r2SCAN+rVV10 shifted to the HSE06 gap predicts that triclinic C₉H₁₆O₄ (P1̄) has an absorption threshold for vertical transitions at α = 1 μm⁻¹ of 6.37 eV, a theoretical optical absorption onset relative to E_g of 0.71 eV, an absorption threshold for vertical transitions at α = 10 μm⁻¹ of 7.38 eV, a direct contribution to the absorption coefficient at 589 nm of 0.00 per μm and an ideal PCE at 0.5 μm absorber thickness (direct transitions only) of 0.0 %. r2SCAN shifted to the HSE06 gap predicts that orthorhombic PON (I2₁2₁2₁) has an absorption threshold for vertical transitions at α = 1 μm⁻¹ of 7.26 eV, a theoretical optical absorption onset relative to E_g of 0.52 eV, an absorption threshold for vertical transitions at α = 10 μm⁻¹ of 7.68 eV, a direct contribution to the absorption coefficient at 589 nm of 0.00 per μm and an ideal PCE at 0.5 μm absorber thickness (direct transitions only) of 0.0 %. r2SCAN shifted to the HSE06 gap predicts that triclinic CsPuSnF₆ (P1) has an absorption threshold for vertical transitions at α = 1 μm⁻¹ of 3.99 eV, a theoretical optical absorption onset relative to E_g of 0.25 eV, an absorption threshold for vertical transitions at α = 10 μm⁻¹ of 7.08 eV, a direct contribution to the absorption coefficient at 589 nm of 0.00 per μm and an ideal PCE at 0.5 μm absorber thickness (direct transitions only) of 0.1 %. r2SCAN shifted to the HSE06 gap gives monoclinic Pb₂WO₅ (C2/m) an absorption threshold for vertical transitions at α = 1 μm⁻¹ of 4.32 eV, a theoretical optical absorption onset relative to E_g of 0.33 eV, an absorption threshold for vertical transitions at α = 10 μm⁻¹ of 4.92 eV, a direct contribution to the absorption coefficient at 589 nm of 0.00 per μm and an ideal PCE at 0.5 μm absorber thickness (direct transitions only) of 0.0 %. r2SCAN shifted to the HSE06 gap gives tetragonal SrCaTiO₄ (I4mm) an absorption threshold for vertical transitions at α = 1 μm⁻¹ of 4.48 eV, a theoretical optical absorption onset relative to E_g of 1.01 eV, an absorption threshold for vertical transitions at α = 10 μm⁻¹ of 4.60 eV, a direct contribution to the absorption coefficient at 589 nm of 0.00 per μm and an ideal PCE at 0.5 μm absorber thickness (direct transitions only) of 0.1 %. r2SCAN shifted to the HSE06 gap predicts that monoclinic Cs₂Be₂O₃ (P2₁/c) has an absorption threshold for vertical transitions at α = 1 μm⁻¹ of 5.06 eV, a theoretical optical absorption onset relative to E_g of 0.30 eV, an absorption threshold for vertical transitions at α = 10 μm⁻¹ of 6.34 eV, a direct contribution to the absorption coefficient at 589 nm of 0.00 per μm and an ideal PCE at 0.5 μm absorber thickness (direct transitions only) of 0.0 %. r2SCAN+rVV10 shifted to the HSE06 gap predicts that C13H9N5O5Zn (C2/c) has an absorption threshold for vertical transitions at α = 1 μm⁻¹ of 4.32 eV, a theoretical optical absorption onset relative to E_g of 0.16 eV, an absorption threshold for vertical transitions at α = 10 μm⁻¹ of 4.36 eV, a direct contribution to the absorption coefficient at 589 nm of 0.00 per μm and an ideal PCE at 0.5 μm absorber thickness (direct transitions only) of 0.0 %. r2SCAN+rVV10 shifted to the HSE06 gap predicts that triclinic C₁₄H₂₀O₂S (P1) has an absorption threshold for vertical transitions at α = 1 μm⁻¹ of 4.55 eV, a theoretical optical absorption onset relative to E_g of 0.10 eV, an absorption threshold for vertical transitions at α = 10 μm⁻¹ of 5.10 eV, a direct contribution to the absorption coefficient at 589 nm of 0.00 per μm and an ideal PCE at 0.5 μm absorber thickness (direct transitions only) of 0.0 %. r2SCAN shifted to the HSE06 gap with spin–orbit coupling predicts that C8H24As6BiN2RbS12 (R-3) has an absorption threshold for vertical transitions at α = 1 μm⁻¹ of 2.76 eV, a theoretical optical absorption onset relative to E_g of 0.21 eV, an absorption threshold for vertical transitions at α = 10 μm⁻¹ of 2.76 eV, a direct contribution to the absorption coefficient at 589 nm of 0.00 per μm and an ideal PCE at 0.5 μm absorber thickness (direct transitions only) of 7.0 %. r2SCAN shifted to the HSE06 gap predicts that Ca3PbTi4O12 (Pm) has an absorption threshold for vertical transitions at α = 1 μm⁻¹ of 3.43 eV, a theoretical optical absorption onset relative to E_g of 0.41 eV, an absorption threshold for vertical transitions at α = 10 μm⁻¹ of 4.19 eV, a direct contribution to the absorption coefficient at 589 nm of 0.00 per μm and an ideal PCE at 0.5 μm absorber thickness (direct transitions only) of 1.5 %. r2SCAN+rVV10 shifted to the HSE06 gap gives tetragonal Li₂CdI₄ (I4̄) an absorption threshold for vertical transitions at α = 1 μm⁻¹ of 3.99 eV, a theoretical optical absorption onset relative to E_g of 0.03 eV, an absorption threshold for vertical transitions at α = 10 μm⁻¹ of 4.51 eV, a direct contribution to the absorption coefficient at 589 nm of 0.00 per μm and an ideal PCE at 0.5 μm absorber thickness (direct transitions only) of 0.0 %. r2SCAN+rVV10 shifted to the HSE06 gap predicts that LaIClF (R3m) has an absorption threshold for vertical transitions at α = 1 μm⁻¹ of 4.16 eV, a theoretical optical absorption onset relative to E_g of 0.04 eV, an absorption threshold for vertical transitions at α = 10 μm⁻¹ of 4.71 eV, a direct contribution to the absorption coefficient at 589 nm of 0.00 per μm and an ideal PCE at 0.5 μm absorber thickness (direct transitions only) of 0.0 %. r2SCAN shifted to the HSE06 gap predicts that orthorhombic Cu₂OCl₂ (Fddd) has an absorption threshold for vertical transitions at α = 1 μm⁻¹ of 3.26 eV, a theoretical optical absorption onset relative to E_g of 0.12 eV, an absorption threshold for vertical transitions at α = 10 μm⁻¹ of 3.34 eV, a direct contribution to the absorption coefficient at 589 nm of 0.00 per μm and an ideal PCE at 0.5 μm absorber thickness (direct transitions only) of 2.6 %. r2SCAN shifted to the HSE06 gap predicts that rhombohedral Ba₃DyRhO₆ (R3̄c) (remark: 4f levels left out) has an absorption threshold for vertical transitions at α = 1 μm⁻¹ of 3.91 eV, a theoretical optical absorption onset relative to E_g of 0.07 eV, an absorption threshold for vertical transitions at α = 10 μm⁻¹ of 4.13 eV, a direct contribution to the absorption coefficient at 589 nm of 0.00 per μm and an ideal PCE at 0.5 μm absorber thickness (direct transitions only) of 0.1 %. r2SCAN+rVV10 shifted to the HSE06 gap predicts that C14H13N3OS (P-1) has an absorption threshold for vertical transitions at α = 1 μm⁻¹ of 3.71 eV, a theoretical optical absorption onset relative to E_g of 0.28 eV, an absorption threshold for vertical transitions at α = 10 μm⁻¹ of 4.06 eV, a direct contribution to the absorption coefficient at 589 nm of 0.00 per μm and an ideal PCE at 0.5 μm absorber thickness (direct transitions only) of 0.7 %. r2SCAN+U shifted to the HSE06 gap predicts that monoclinic MgNiF₅ (C2/c) has an absorption threshold for vertical transitions at α = 1 μm⁻¹ of 3.61 eV, a theoretical optical absorption onset relative to E_g of 0.25 eV, an absorption threshold for vertical transitions at α = 10 μm⁻¹ of 4.60 eV, a direct contribution to the absorption coefficient at 589 nm of 0.00 per μm and an ideal PCE at 0.5 μm absorber thickness (direct transitions only) of 0.8 %. r2SCAN shifted to the HSE06 gap predicts that NaNS2O4F2 (P21/c) has an absorption threshold for vertical transitions at α = 1 μm⁻¹ of 8.39 eV, a theoretical optical absorption onset relative to E_g of 0.74 eV, an absorption threshold for vertical transitions at α = 10 μm⁻¹ of 8.44 eV, a direct contribution to the absorption coefficient at 589 nm of 0.00 per μm and an ideal PCE at 0.5 μm absorber thickness (direct transitions only) of 0.0 %. r2SCAN+rVV10 shifted to the HSE06 gap gives trigonal CsNaPaBr₆ (P3̄1c) an absorption threshold for vertical transitions at α = 1 μm⁻¹ of 4.77 eV, a theoretical optical absorption onset relative to E_g of 1.38 eV, an absorption threshold for vertical transitions at α = 10 μm⁻¹ of 5.91 eV, a direct contribution to the absorption coefficient at 589 nm of 0.00 per μm and an ideal PCE at 0.5 μm absorber thickness (direct transitions only) of 0.1 %. r2SCAN+rVV10 shifted to the HSE06 gap gives tetragonal Fr₂ScBr₅ (P4/mmm) an absorption threshold for vertical transitions at α = 1 μm⁻¹ of 4.44 eV, a theoretical optical absorption onset relative to E_g of 0.37 eV, an absorption threshold for vertical transitions at α = 10 μm⁻¹ of 4.72 eV, a direct contribution to the absorption coefficient at 589 nm of 0.00 per μm and an ideal PCE at 0.5 μm absorber thickness (direct transitions only) of 0.0 %. r2SCAN+U shifted to the HSE06 gap gives monoclinic Bi₆CoO₈(SO₄)₂ (C2) an absorption threshold for vertical transitions at α = 1 μm⁻¹ of 4.23 eV, a theoretical optical absorption onset relative to E_g of 0.72 eV, an absorption threshold for vertical transitions at α = 10 μm⁻¹ of 5.11 eV, a direct contribution to the absorption coefficient at 589 nm of 0.00 per μm and an ideal PCE at 0.5 μm absorber thickness (direct transitions only) of 0.2 %. r2SCAN shifted to the HSE06 gap gives KNbTeO6 (Ima2) an absorption threshold for vertical transitions at α = 1 μm⁻¹ of 4.60 eV, a theoretical optical absorption onset relative to E_g of 0.45 eV, an absorption threshold for vertical transitions at α = 10 μm⁻¹ of 5.02 eV, a direct contribution to the absorption coefficient at 589 nm of 0.00 per μm and an ideal PCE at 0.5 μm absorber thickness (direct transitions only) of 0.0 %. r2SCAN shifted to the HSE06 gap predicts that tetragonal BaSO₄ (I4₁/amd) has an absorption threshold for vertical transitions at α = 1 μm⁻¹ of 7.92 eV, a theoretical optical absorption onset relative to E_g of 0.19 eV, an absorption threshold for vertical transitions at α = 10 μm⁻¹ of 8.15 eV, a direct contribution to the absorption coefficient at 589 nm of 0.00 per μm and an ideal PCE at 0.5 μm absorber thickness (direct transitions only) of 0.0 %. r2SCAN+rVV10 shifted to the HSE06 gap predicts that triclinic C₁₄H₁₂Cl₂N₂O (P1̄) has an absorption threshold for vertical transitions at α = 1 μm⁻¹ of 3.20 eV, a theoretical optical absorption onset relative to E_g of 0.06 eV, an absorption threshold for vertical transitions at α = 10 μm⁻¹ of 3.26 eV, a direct contribution to the absorption coefficient at 589 nm of 0.00 per μm and an ideal PCE at 0.5 μm absorber thickness (direct transitions only) of 2.8 %. r2SCAN shifted to the HSE06 gap predicts that monoclinic CsZn₄(BO₃)₃ (P2/c) has an absorption threshold for vertical transitions at α = 1 μm⁻¹ of 5.50 eV, a theoretical optical absorption onset relative to E_g of 0.68 eV, an absorption threshold for vertical transitions at α = 10 μm⁻¹ of 6.80 eV, a direct contribution to the absorption coefficient at 589 nm of 0.00 per μm and an ideal PCE at 0.5 μm absorber thickness (direct transitions only) of 0.0 %.